Simulation summary

When tetragonal In2P3N7 [P-42_1m, No. 113] (temperature: 300) is calculated with Boltzmann equation in r2SCAN, the mean lattice thermal conductivity in r2SCAN at 300 K is 2.5 W/(m K), the lattice thermal conductivity in its worst direction at 300 K by the Boltzmann equation in r2SCAN is 1.49 W/(m K), the ratio of the best direction's lattice thermal conductivity to the worst's at 300 K by the Boltzmann equation in r2SCAN is 2.02, the mean width of the phonons, as a share of their frequency, at 300 K by the Boltzmann equation in r2SCAN is 3.86 % and the share of the lattice thermal conductivity that is tunnelling between modes at 300 K by the Boltzmann equation in r2SCAN is 30.01 %. Experiment gives B2O3 (amorphous) a thermal conductivity of 0.58 W/(m K) (300 K). We ran Boltzmann equation in r2SCAN on orthorhombic B2O3 [Pbcn, No. 60] (temperature: 300) and found that its mean lattice thermal conductivity in r2SCAN at 300 K is 81.9 W/(m K), its lattice thermal conductivity in its worst direction at 300 K by the Boltzmann equation in r2SCAN is 79.19 W/(m K), its ratio of the best direction's lattice thermal conductivity to the worst's at 300 K by the Boltzmann equation in r2SCAN is 1.06, its mean width of the phonons, as a share of their frequency, at 300 K by the Boltzmann equation in r2SCAN is 0.40 % and its share of the lattice thermal conductivity that is tunnelling between modes at 300 K by the Boltzmann equation in r2SCAN is 0.71 %. We ran Boltzmann equation in r2SCAN on rhombohedral BeAlAsTe [R3m, No. 160] (temperature: 300) and found that its mean lattice thermal conductivity in r2SCAN at 300 K is 55.5 W/(m K), its lattice thermal conductivity in its worst direction at 300 K by the Boltzmann equation in r2SCAN is 45.53 W/(m K), its ratio of the best direction's lattice thermal conductivity to the worst's at 300 K by the Boltzmann equation in r2SCAN is 1.33, its mean width of the phonons, as a share of their frequency, at 300 K by the Boltzmann equation in r2SCAN is 0.32 % and its share of the lattice thermal conductivity that is tunnelling between modes at 300 K by the Boltzmann equation in r2SCAN is 0.14 %. When BePd2S3 [I-4m2] (temperature: 300) is calculated with Boltzmann equation in r2SCAN, the mean lattice thermal conductivity in r2SCAN at 300 K is 40.0 W/(m K), the lattice thermal conductivity in its worst direction at 300 K by the Boltzmann equation in r2SCAN is 20.26 W/(m K), the ratio of the best direction's lattice thermal conductivity to the worst's at 300 K by the Boltzmann equation in r2SCAN is 2.46, the mean width of the phonons, as a share of their frequency, at 300 K by the Boltzmann equation in r2SCAN is 0.34 % and the share of the lattice thermal conductivity that is tunnelling between modes at 300 K by the Boltzmann equation in r2SCAN is 0.15 %. We ran Boltzmann equation in r2SCAN on rhombohedral LaMoN3 [R3c, No. 161] (temperature: 300) and found that its mean lattice thermal conductivity in r2SCAN at 300 K is 5.27 W/(m K), its lattice thermal conductivity in its worst direction at 300 K by the Boltzmann equation in r2SCAN is 4.85 W/(m K), its ratio of the best direction's lattice thermal conductivity to the worst's at 300 K by the Boltzmann equation in r2SCAN is 1.13, its mean width of the phonons, as a share of their frequency, in r2SCAN at 300 K is 2.5 % and its share of the lattice thermal conductivity that is tunnelling between modes at 300 K by the Boltzmann equation in r2SCAN is 8.93 %. When Ac2O3 [C2/m] (temperature: 300) is calculated with Boltzmann equation in r2SCAN, the mean lattice thermal conductivity in r2SCAN at 300 K is 1.62 W/(m K), the lattice thermal conductivity in its worst direction at 300 K by the Boltzmann equation in r2SCAN is 1.30 W/(m K), the ratio of the best direction's lattice thermal conductivity to the worst's at 300 K by the Boltzmann equation in r2SCAN is 1.53, the mean width of the phonons, as a share of their frequency, at 300 K by the Boltzmann equation in r2SCAN is 5.05 % and the share of the lattice thermal conductivity that is tunnelling between modes at 300 K by the Boltzmann equation in r2SCAN is 24.79 %. When orthorhombic ZnBe2Te3 [Cmc2_1, No. 36] (temperature: 300) is calculated with Boltzmann equation in r2SCAN, the mean lattice thermal conductivity in r2SCAN at 300 K is 18.0 W/(m K), the lattice thermal conductivity in its worst direction at 300 K by the Boltzmann equation in r2SCAN is 16.86 W/(m K), the ratio of the best direction's lattice thermal conductivity to the worst's at 300 K by the Boltzmann equation in r2SCAN is 1.15, the mean width of the phonons, as a share of their frequency, at 300 K by the Boltzmann equation in r2SCAN is 0.58 % and the share of the lattice thermal conductivity that is tunnelling between modes at 300 K by the Boltzmann equation in r2SCAN is 0.67 %. When cubic BaSrHgGe [F-43m, No. 216] (temperature: 300) is calculated with Boltzmann equation in r2SCAN, the mean lattice thermal conductivity in r2SCAN at 300 K is 0.66 W/(m K), the lattice thermal conductivity in its worst direction at 300 K by the Boltzmann equation in r2SCAN is 0.66 W/(m K), the ratio of the best direction's lattice thermal conductivity to the worst's at 300 K by the Boltzmann equation in r2SCAN is 1.00, the mean width of the phonons, as a share of their frequency, at 300 K by the Boltzmann equation in r2SCAN is 6.21 % and the share of the lattice thermal conductivity that is tunnelling between modes at 300 K by the Boltzmann equation in r2SCAN is 16.59 %.